First-principles data

r²SCAN+rVV10 run on monoclinic CuSbTe [C2/m, #12] finished: N(E_F) = 0.093 per eV per atom
r2SCAN run on tetragonal Ga₃Cu₄MgLa₂ [P4̄m2, #115] finished: n(La 5d) per atom summed over filled states = 2.3, La 5d-band center vs. E_F (occupied states) = -2.15 eV, n(La 4f) per atom summed over filled states = 0.1, La 4f-band center vs. E_F (occupied states) = -1.69 eV, n(Cu 3d) per atom summed over filled states = 9.7, Cu 3d-band center vs. E_F (occupied states) = -3.19 eV